Calculations on SrAu2Sn2 [P4/nmm] (r2SCAN structure) with r2SCAN + SOC yield a mean Fermi velocity of 8.25 ×10⁵ m/s.
Calculations on an isolated neutral Te–Tl atom pair (lowest electronic state found, head-on collision, by centre-of-mass energy) with scalar-relativistic Hartree-Fock (remark: not checked against measurements; lacks spin-orbit coupling, which matters here) yield a distance of closest approach (at 1 eV) of 2.208 Å, a distance of closest approach (at 3 eV) of 2.072 Å, a distance of closest approach (at 10 eV) of 1.846 Å, a distance of closest approach (at 30 eV) of 1.592 Å and a distance of closest approach (at 100 eV) of 1.301 Å.
Calculations on a Zn atom (bonded to 4 O at 1.89 to 2.09 Å) in a-InGaZnO$_{4}$ at a low density of 4.75 g/cm³ (defect-free, quenched sample 7) with LAK on r2SCAN geometries (remark: such values missed their lab check; a learned potential made the glass) yield a quadrupole coupling C_Q of ⁶⁷Zn of 24.6 MHz.
With rev-vdW-DF2, we obtain for an adlayer of NO on Al/Sc-terminated Al3Sc(111) (1.16 nm² cell) (remark: not checked against measurements; at best metastable in rev-vdW-DF2) a mean adsorption energy per adsorbate (negative if bound) (6.9 per nm²) of -2.80 eV.
Calculations on a Cl atom (in Cl4Ta; bonded to Ta; accepting an H bond from O; one of 3 alike) of the adsorbed product of the step O-H* + TaCl5 → O-TaCl4* + HCl on (101) surface of α-cristobalite SiO$_{2}$ with a single-silanol density of 4.9 nm⁻² (coverage 0.61 per nm²) with HSE06 ΔSCF on r2SCAN+rVV10 geometries (remark: not checked against measurements; the product may have lower forms) yield a core-level Cl 2p3/2 binding-energy shift (relative to Cl bonded to Ta in gaseous TaCl5, the mean over its unlike such atoms) of -1.21 eV.
With B2GP-PLYP-D3(BJ)//ωB97X-D3(BJ), we obtain for the gas-phase dissociative ionization e⁻ + TiCl3(OMe) → TiCl2(OMe) + Cl⁺ + 2 e⁻ (remark: not checked against measurements) a thermochemical threshold energy at 0 K of 17.02 eV.
Calculations on NaCl-type scandium phosphide (r2SCAN structure) with LAK + Boltzmann transport with a constant relaxation time (remark: the same calculation in r2SCAN missed its lab check on Hall coefficients for a constant mean free path; the mean Hall coefficient's sign depends on the scattering that is assumed) yield an ordinary weak-field Hall coefficient at 295 K (negative if electron-like) of 1.54 ×10⁻¹⁰ m³/C.
With RPBE, we obtain for the Si adatom on Ti$_{5}$Si$_{3}$(10-10) (Mn$_{5}$Si$_{3}$ prototype, Si/Ti termination) (ideal cut, lowest-energy termination) (remark: the same calculation in r2SCAN missed its lab check on pure metals' adatoms; a lower form of the defect may exist) a migration barrier (along [001]) of 0.27 eV and an activation energy of diffusion, formation plus migration (along [001], stoichiometric crystal at 300 °C) of 2.15 eV.
With HISS + transition-state theory with a kT/h prefactor, we obtain for oxygen vacancy near the a-Al$_{2}$O$_{3}$/a-InGaZnO$_{4}$ interface (1.6 Å into the amorphous InGaZnO4 from interface 2, total charge +2, reaction: H in the O vacancy + H on a nearby anion → the vacancy + H2) (remark: one path at one site in one model; the products have a lower arrangement; not checked against measurements) a log10 of the zero-point-corrected reverse rate per second (at 125 °C) of 9.5 and a log10 of the zero-point-corrected reverse rate per second (at 400 °C) of 11.1.
Calculations on CH$_{2}$CH(a) → C$_{2}$H$_{2}$(a) + H(a) on the Mo(110) facet with rev-vdW-DF2 (remark: the saddle is mainly another motion than the bond's breaking) yield a C-H distance in the transition state (breaking bond) of 1.18 Å, a magnitude of the transition state's imaginary frequency (rigid slab) of 152 cm-1, a net Bader charge on the adsorbate in the transition state of -1.03 e and a zero-point correction to the forward barrier of -0.02 eV.
Calculations on the gas-phase dissociation SiCl3(dmp) → SiCl3 + dmp (dmp: 3-dimethylaminopropyl) with B2GP-PLYP-D3(BJ)//ωB97X-D3(BJ) (remark: not checked against measurements) yield a bond dissociation energy at 0 K of 3.91 eV.
Calculations on the point defect $\mathrm{P_{O}}$ in MgO (magnesia) (charge +1, spin 1, about D3d symmetry, nucleus: P with 6 Mg at 2.35 Å, part of the defect and with the most spin) with DD-PBE0 on HSE06 geometries (remark: the isotropic part lacks core polarization) yield an isotropic ³¹P hyperfine coupling a of -12.9 MHz and an axial ³¹P hyperfine coupling b (A∥ = a + 2b) of -136 MHz.
Calculations on the gas-phase reaction Hf(tBu)Cl3 → HfCl3 + tBu with PBE0-D3(BJ) (remark: not checked against measurements) yield a bond dissociation enthalpy at 298 K of 265.3 kJ/mol and a reaction entropy at 298 K and 1 bar of 189 J/(mol K).
With CCSD(T)//ωB97X-D3(BJ), we obtain for the gas-phase dissociation In(allyl)Me → In(allyl) + CH3 (remark: not checked against measurements; a structure keeps a stray imaginary mode) a bond dissociation energy at 0 K of 0.79 eV.
Calculations on an F atom (in ClF, which has no bond to the surface; bonded to Cl; accepting an H bond from N) of reacted ClF3 (split into ClF2 (with no bond to the surface) and F (on N)) on (0001)-oriented β-Si$_{3}$N$_{4}$ with surface concentrations of 6.0 × 10¹⁴ NH$_{2}$/cm² and 6.0 × 10¹⁴ NH/cm² (coverage 0.67 per nm²) with r2SCAN+rVV10 (remark: other products may be lower) yield a bond length F-Cl of 1.76 Å, a hydrogen-bond length from H to its acceptor (accepted from N) of 2.07 Å and a height above the adsorbate-free surface's top heavy atom of 2.4 Å.
Calculations on one Ne atom in vitreous AlN (at one cell's bottleneck, in a ring of 4 Al and 4 N atoms, centred 1.85 Å from the nearest atom of the undisturbed glass, closest contact Ne to Al 1.99 Å) with r2SCAN on r2SCAN+rVV10 geometries (remark: not checked against measurements; a learned potential made the glass; bonds of the glass change) yield a barrier to permeation (highest point of the easiest path through the glass, relative to the free gas) of 4.15 eV.
With B2GP-PLYP-D3(BJ)//ωB97X-D3(BJ), we obtain for gaseous CHCl3 (name: trichloromethane) a vertical ionization energy of 11.28 eV and an adiabatic ionization energy of 11.05 eV.
Calculations on an adlayer of NO on Al-terminated RuAl(100) (1.07 nm² cell) with RPBE//rev-vdW-DF2 (remark: not checked against measurements; the surface itself rearranges; at best metastable in rev-vdW-DF2; the program warned about an electronic state) yield a mean adsorption energy per adsorbate (negative if bound) (12.1 per nm²) of -1.53 eV.
With scalar-relativistic MP2, we obtain for an isolated neutral Ne–S atom pair (lowest electronic state found, head-on collision, by centre-of-mass energy) (remark: not checked against measurements) a distance of closest approach (at 1 eV) of 2.079 Å, a distance of closest approach (at 3 eV) of 1.692 Å, a distance of closest approach (at 10 eV) of 1.275 Å, a distance of closest approach (at 30 eV) of 1.016 Å, a distance of closest approach (at 100 eV) of 0.774 Å and a distance of closest approach (at 300 eV) of 0.577 Å.
Calculations on Si-Si oxidation in Si(GeH$_{3}$)(SiH$_{3}$)(OH)-SiH$_{3}$ (SiGe model cluster) by H$_{2}$O$_{2}$(aq) (3 further explicit waters, etchant at 1 mol/L, multistep oxidation) with B3LYP-D4/C-PCM (remark: this method missed its lab check) yield a Gibbs energy rise at 25 °C (between the two points that set ωB97M-V's barrier) of 100.2 kJ/mol.
With LAK, we obtain for LuAgSn [P6$_{3}$mc] (r2SCAN structure) a ballistic conductance per area (across the (0001) plane) of 0.0861 ×10¹⁵ S/m², a ballistic conductance per area (across the (10-10) plane) of 0.139 ×10¹⁵ S/m², a ballistic conductance per area (across the (11-20) plane) of 0.142 ×10¹⁵ S/m² and a ballistic conductance per area (across the (10-11) plane) of 0.130 ×10¹⁵ S/m².
With r²SCAN, we obtain for the $\mathrm{V_{W}}$–$\mathrm{C_{S}}$ pair in tungstenite (tungsten disulphide) [P6$_{3}$/mmc] (2H polytype, at the measured lattice, charge -2) (remark: such values missed their lab check, which had only other elements) an initial-state S 2p binding-energy shift from the perfect crystal (one atom 2.0 Å from the defect's centre) of -0.26 eV, an initial-state W 4f binding-energy shift from the perfect crystal (one atom 2.2 Å from the defect's centre) of -0.80 eV, an initial-state S 2p binding-energy shift from the perfect crystal (one atom 2.5 Å from the defect's centre) of -0.25 eV, an initial-state S 2p binding-energy shift from the perfect crystal (one atom 2.6 Å from the defect's centre) of -1.67 eV, an initial-state S 2p binding-energy shift from the perfect crystal (one atom 2.7 Å from the defect's centre) of -1.77 eV and an initial-state W 4f binding-energy shift from the perfect crystal (one atom 2.9 Å from the defect's centre) of -1.15 eV.
With DD-RSH-CAM, we obtain for the point defect $\mathrm{Zn_{C}}$ in 4H-silicon carbide (on the 2b site with 4 Si neighbours at a mean 1.88 Å) a transition level above valence band (+4/+3) of 0.55 eV, a transition level below conduction band (+4/+3) of 2.79 eV, a transition level above valence band (+3/+2) of 0.80 eV, a transition level below conduction band (+3/+2) of 2.54 eV, a transition level above valence band (+2/+1) of 1.12 eV and a transition level below conduction band (+2/+1) of 2.22 eV.
With a collision-limit estimate on PBE0-D3(BJ), we obtain for the gas-phase reaction BHI2 → BI2 + H (remark: not checked against measurements) a log10 of an upper bound on the high-pressure rate constant in s⁻¹ (200 °C) of -28.1, a log10 of an upper bound on the high-pressure rate constant in s⁻¹ (300 °C) of -20.3 and a log10 of an upper bound on the high-pressure rate constant in s⁻¹ (400 °C) of -14.7.
With RPBE//r2SCAN+rVV10, we obtain for the reaction Hf* + 4 F* + 2 HCOOH(g) → Hf vacancy + HfF2(HCOO)2(g) + 2 HF(g) at a top Hf atom (originally bonded to already come out onto the surface, 6.3 Å from its site, and has 6 F) on F-terminated m-HfO$_{2}$(-111) (18.3 F nm⁻²) (in a rebuilt form of the surface, 1.31 nm² cell) (remark: r2SCAN+rVV10 missed its lab check on which materials etch; the surface has many rebuilt forms, and lower ones may exist; the surface is metastable, as it has a lower form) an overall reaction energy per atom removed of 1.83 eV.
Calculations on wurtzite MgO with 8 Be for Mg in 16 formula units (lowest arrangement found, stress-free) with DFT-LDA (remark: not checked against measurements; the rock-salt cell is probably only metastable; the rock-salt cell is far from its ideal form; the wurtzite cell's phonons weren't tested) yield an energy relative to the rock-salt phase of -259.9 meV per formula unit.
Calculations on gaseous Mg(OH)(OEt) (name: ethoxo(hydroxo)magnesium) with ωB97M-V without VV10//ωB97X-D3(BJ) yield a dipole moment of 0.46 D.
With GGA-PBEsol, we obtain for the Σ5 (210)[001] symmetric tilt grain boundary in fcc Ir (pulled along its normal at 0 K with the lateral lattice held, 30-site bicrystal 3.9 Å across at its narrowest with boundaries 13 Å apart, 450 eV cutoff, strain counted from the clean bicrystal's length, tension positive) (remark: not fully relaxed; a rearranged structure's, as it has already given way in part) a normal stress (at 10.5% strain) of 21.1 GPa and a normal stress (at 12% strain) of 19.6 GPa.
Calculations on the reactant complex of the gas-phase protolysis CuI + CH3OH → Cu(CH3O) + HI (singlet) with ωB97X-D3(BJ) yield a H-I distance (bond that the reaction forms) of 4.83 Å and a H-I Mayer bond order (bond that the reaction forms) of 0.00.
With HISS, we obtain for a +2 charged peroxide defect (self-trapped holes) in amorphous In$_{2}$O$_{3}$ (on atoms within a few Å of an O site at the top of the valence band, originally bonded to In at 2.06 Å, In at 2.15 Å, In at 2.17 Å) (remark: a learned potential made the glass; not checked against measurements, and a related check on crystals missed; one site in one model) a transition level below conduction band (+2/0) of 1.34 eV and a transition level above valence band (+2/0) of 1.50 eV.
With transition-state theory on ωB97M-V//r2SCAN+rVV10, we obtain for the reaction O-H* + Ru(tmm)(CO)3 → O-Ru(CO)3(tmm·H)* (Ru(tmm)(CO)3 = tricarbonyl(trimethylenemethane)ruthenium) at a full inhibitor layer of butylphosphonic acid (bound by BuPO3H2 + OH* → PC4H10O3* + H2O; 4.5 per nm²) on hydroxylated monoclinic ZrO$_{2}$(-111) with 4.5 bridging OH nm⁻² (1.33 nm² cell, gas at 10 Pa) (remark: not checked against measurements; a structure isn't fully relaxed; from a constrained structure, not a true saddle; other bonds change too; the reference layer relaxed to a lower form; with estimated vibrations) a log10 of the rate constant of the reaction from the adsorbed state in s⁻¹ (250 °C) of -59.5.
Calculations on Hf$_{0.5}$Zr$_{0.5}$O$_{2}$:(Lu,Ta) in the polar Pca2₁ phase, on 12.5% and 12.5% of cation sites respectively (stress-free, one quasi-random Hf12Zr12Lu4Ta4O64 cell, uniform polarization reversal through the tetragonal structure) with r2SCAN+rVV10 (remark: not checked against measurements) yield a switching barrier of 52.8 meV per formula unit, an energy of the reversed state relative to the start, with the dopants left in place of -2.3 meV per formula unit and a spontaneous polarization (half the charge switched along c) of 53.7 μC/cm².